Simulation summary

* YLaO3 (space group No. 167): MACE-MPA-0 (machine-learned potential) E_f -3.56 eV/atom
* Al3SbAs2 (space group No. 156): DFT (PBEsol) E_f -0.29 eV/atom
* B4N3As (space group No. 44): PBE+D3(BJ) E_f -0.23 eV/atom
* InBAs2 (space group No. 156): MS2 (remark: doubtful: it includes the strain energy of another functional's geometry) E_f 0.25 eV/atom
* Cu2CaPbSe4 (space group No. 123): DFT (PBEsol) (remark: doubtful: it includes the strain energy of another functional's geometry) E_f -0.52 eV/atom
* PtTiSe4, 2D form: PET-OMat-S (machine-learned potential) E_f -0.69 eV/atom
* CdZn2Sc2O6 (space group R3m): r2SCAN meta-GGA (remark: doubtful: it includes the strain energy of another functional's geometry) E_f -2.49 eV/atom
* C15 Al2Ca: DFT (PBE) E_f -0.34 eV/atom [experimental value: formation enthalpy -100 kJ/mol]
* InLi (space group No. 227): rSCAN (remark: doubtful: it includes the strain energy of another functional's geometry) E_f -0.35 eV/atom
* LT-PtTiGe: DFT (PBE) E_f -0.87 eV/atom
* InVLu (space group No. 42): revPBE (remark: doubtful: it includes the strain energy of another functional's geometry) E_f 0.02 eV/atom
* NiRbSO4 (space group No. 4): PBE+U E_f -1.70 eV/atom